Simulation summary

Calculations on OsRu7Zr8Te8 (space group F-43m) with r2SCAN yield a bulk modulus of 152 GPa.
With HSE06, we obtain for aluminum dichloride (AlCl2) (space group Pnna) a computed band gap of 4.20 eV.
With r2SCAN+rVV10, we obtain for LuCsTe2 (space group P63/mmc) a net magnetic moment of 0.00 μB/atom.
Calculations on BiBa2O (space group I4/mcm) with r2SCAN+rVV10 yield a density of 6.34 g/cm³, an energy above competing phases of -39 meV/atom, a cohesive energy of 4.48 eV/atom and a states at Fermi level of 0.11 per eV per atom.